Simulation summary

## the gas-phase reaction Fe(acac)2 + H2O → Fe(OH)(acac) + Hacac, acac: acetylacetonato
ωB97M(2)//ωB97M-V results
remark: not checked against measurements; the saddle lies below the separated products; the barrier from the reactants' complex may be much higher
Δ‡H (one step, 298 K, from separated reactants): 25.7 kJ mol⁻¹

## the gas-phase reaction MoCl5 + SiH3NHSiH3 → Mo(N(SiH3)2)Cl4 + HCl, second reactant: a molecular model of an imide bridge; surface modeled: silicon nitride
PBE0-D3(BJ)//ωB97X-D3(BJ) (ωB97X-V for some structures) results
remark: not checked against measurements
ΔH‡ (298 K, doublet path, vs. separated reactants): 19.2 kJ mol⁻¹

## the gas-phase reaction CH2CHCHCCH2 → CH2CCHCCH + H2
CCSD(T)//PBE0-D3(BJ) results
remark: the same calculation in ωB97M-V missed its lab check on main-group barriers
ΔH‡_298 (single step): 350.0 kJ mol⁻¹

## gas-phase reaction Ga(NEt2) → Ga(NHEt) + C2H4
ωB97M(2)//PBE0-D3(BJ) results
remark: not checked against measurements; a lower saddle may have been missed
ΔH^‡(298 K), single step: 279.1 kJ mol⁻¹

## gas-phase reaction SiMe3(nBu) → SiHMe3 + C4H8, C4H8: 1-butene
r²SCAN-D4//PBE0-D3(BJ) results
remark: not checked against measurements
ΔH^‡(298 K), single step: 341.1 kJ mol⁻¹

## the gas-phase reaction PH2(OiPr) → PH3 + Me2CO
ωB97M-V//PBE0-D3(BJ) results
remark: not checked against measurements
ΔH^‡(298 K), single step: 305.6 kJ mol⁻¹
activation Gibbs energy ΔG‡ at 298 K and 1 bar for a single step: 307 kJ mol⁻¹
activation Gibbs energy ΔG‡ at 500 K and 1 bar for a single step: 308 kJ mol⁻¹
activation Gibbs energy ΔG‡ at 700 K and 1 bar for a single step: 308 kJ mol⁻¹

## gas-phase protolysis IrCp(CO)2 + N2H4 → Ir(NH2NH)(CO)2 + CpH
PW6B95-D3(BJ)//ωB97X-D3(BJ) results
remark: the same calculation in ωB97M-V missed its lab check on activation energies
enthalpy of the singlet transition state relative to the separated reactants at 298 K: 114.7 kJ mol⁻¹

## gas-phase reaction SiI3N(C(CH3)(NCH3))(CH3) → CH3NC(CH3)NCH2 + SiHI3
PBE0-D3(BJ) results
remark: the same calculation in ωB97M-V missed its lab check on main-group barriers
ΔH‡_298 (single step): 231.8 kJ mol⁻¹
ΔS‡(298 K, 1 bar), single step: -14 J/(mol K)

## gas-phase reaction BMe3 + H2S → BMe2(SH) + CH4
r²SCAN-D4//PBE0-D3(BJ) results
remark: not checked against measurements; the barrier from the reactants' complex may be much higher
Δ‡H (one step, 298 K, from separated reactants): 71.3 kJ mol⁻¹

## gas-phase reaction Co(tmeda)Cl₂ + Si₂H₆ → CoH(tmeda)Cl + SiH₃SiH₂Cl, tmeda: tetramethylethylenediamine
ωB97M-V//ωB97X-D3(BJ) results
remark: not checked against measurements
ΔH_act at 298 K (quartet PES, separated reactants as zero): 96.1 kJ mol⁻¹

## gas-phase reaction Ir(EtCp)(chd) + H2 → IrH(chd) + EtCpH, chd: 1,3-cyclohexadiene
ωB97M-V//PBE0-D3(BJ) results
remark: not checked against measurements; the saddle lies below the separated products; oxidative addition wasn't searched
Δ‡H (one step, 298 K, from separated reactants): 165.6 kJ mol⁻¹
GTS − ΣG(separated reactants) at 298 K and 1 bar, one step: 199 kJ mol⁻¹
GTS − ΣG(separated reactants) at 500 K and 1 bar, one step: 222 kJ mol⁻¹
GTS − ΣG(separated reactants) at 700 K and 1 bar, one step: 246 kJ mol⁻¹

## gas-phase reaction Cu(thd)2 + HF → CuF(thd) + Hthd, thd: 2,2,6,6-tetramethyl-3,5-heptanedionato
r²SCAN-D4//ωB97M-V results
remark: not checked against measurements; the saddle lies below the separated products; the barrier from the reactants' complex may be much higher
Δ‡H (one step, 298 K, from separated reactants): 1.3 kJ mol⁻¹

## vapor-phase oxidative addition (OA) step RhH(CO)₃ + NH₃ → RhH₂(NH₂)(CO)₃
PBE0-D3(BJ)//ωB97X-D3(BJ) results
remark: the same calculation in ωB97M-V missed its lab check on activation energies
enthalpy of the singlet transition state relative to the separated reactants at 298 K: 150.6 kJ mol⁻¹

## gas-phase reaction Ag(OMe) → AgH + HCHO
ωB97M(2)//PBE0-D3(BJ) results
remark: not checked against measurements
ΔH^‡(298 K), single step: 113.9 kJ mol⁻¹

## gas-phase reaction Cu(iPr-amd) → Cu(CH3) + CH3CH(CH3)NC(CH3)NCHCH3, iPr-amd: N,N'-diisopropylacetamidinate
rev-vdW-DF2//PBE0-D3(BJ) results
remark: the same calculation in ωB97M-V missed its lab check on main-group barriers; the saddle lies below the separated products
ΔH‡_298 (single step): 65.5 kJ mol⁻¹

## gas-phase oxidative addition Rh(C2H4)2(acac) + HCl → RhH(C2H4)2(acac)Cl, acac: acetylacetonate
PBE0-D3(BJ)//ωB97X-D3(BJ) results
remark: the same calculation in ωB97M-V missed its lab check on activation energies
enthalpy of the singlet transition state relative to the separated reactants at 298 K: 53.8 kJ mol⁻¹

## gas-phase reaction La(iPr-fmd)3 + NH3 → La(NH2)(iPr-fmd)2 + HiPr-fmd, iPr-fmd: N,N'-diisopropylformamidinato
r²SCAN-D4//PBE0-D3(BJ) results
remark: not checked against measurements; the saddle lies below the separated products; the barrier from the reactants' complex may be much higher
Δ‡H (one step, 298 K, from separated reactants): -11.3 kJ mol⁻¹

## gas-phase reaction TiCl3(NEtMe) → TiHCl3 + MeN=CHMe
ωB97M(2)//PBE0-D3(BJ) results
remark: not checked against measurements; the saddle lies below the separated products
ΔH^‡(298 K), single step: 208.6 kJ mol⁻¹

## gas-phase reaction Zn(OiPr)2 → Zn(OH)(OiPr) + propene
r²SCAN-D4//PBE0-D3(BJ) results
remark: not checked against measurements
ΔH^‡(298 K), single step: 232.2 kJ mol⁻¹

## gas-phase insertion Pt(CH3)3Cp + SiH2 → Pt(SiH2CH3)(CH3)2Cp
r²SCAN-D4//ωB97X-D3(BJ) results
remark: the same calculation in ωB97M-V missed its lab check on activation energies
enthalpy of the singlet transition state relative to the separated reactants at 298 K: -29.9 kJ mol⁻¹

## gas-phase reaction Ni(dmamp)2 + NH3 → Ni(NH2)(dmamp) + Hdmamp, dmamp: 1-dimethylamino-2-methyl-2-propoxo
ωB97M-V//PBE0-D3(BJ) results
remark: not checked against measurements; the saddle lies below the separated products; a ground state's spin is unsure; spin-contaminated; the products need a change of spin; the barrier from the reactants' complex may be much higher
Δ‡H (one step, 298 K, from separated reactants): 78.2 kJ mol⁻¹
GTS − ΣG(separated reactants) at 298 K and 1 bar, one step: 122 kJ mol⁻¹
GTS − ΣG(separated reactants) at 500 K and 1 bar, one step: 152 kJ mol⁻¹
GTS − ΣG(separated reactants) at 700 K and 1 bar, one step: 182 kJ mol⁻¹

## the gas-phase reaction Hf(N(CH3)2)3Cp + SiH3NHSiH3 → Hf(N(SiH3)2)(N(CH3)2)2Cp + HN(CH3)2, second reactant: a molecular model of an imide bridge; surface modeled: silicon nitride
PW6B95-D3(BJ)//ωB97X-D3(BJ) results
remark: not checked against measurements
enthalpy of the singlet transition state relative to the separated reactants at 298 K: 6.4 kJ mol⁻¹

## gas-phase reaction Zn(nBu)Cl → ZnHCl + C4H8, C4H8: 1-butene
ωB97M-V//PBE0-D3(BJ) results
remark: not checked against measurements
ΔH^‡(298 K), single step: 200.4 kJ mol⁻¹
activation Gibbs energy ΔG‡ at 298 K and 1 bar for a single step: 204 kJ mol⁻¹
activation Gibbs energy ΔG‡ at 500 K and 1 bar for a single step: 206 kJ mol⁻¹
activation Gibbs energy ΔG‡ at 700 K and 1 bar for a single step: 207 kJ mol⁻¹

## the gas-phase reaction CoCp(CO) + Si(NH2)4 → CoH(NHSi(NH2)3)Cp(CO), second reactant: a molecular model of an amino group; surface modeled: silicon nitride
r²SCAN-D4//ωB97X-D3(BJ) results
remark: not checked against measurements
activation enthalpy at 298 K relative to the separated reactants on the triplet surface: 96.8 kJ mol⁻¹